GaAl2Hf in F222 by LDA (remark: doubtful) -> extinction coefficient at 589 nm 2.023
Mn2CoIrNi5 in Cm by r²SCAN (remark: doubtful: two programs disagree under PBEsol) -> extinction coefficient at 589 nm 4.107
PbGa2V8Si in I4/mmm by PBEsol (remark: doubtful: two programs disagree under PBEsol) -> extinction coefficient at 589 nm 3.200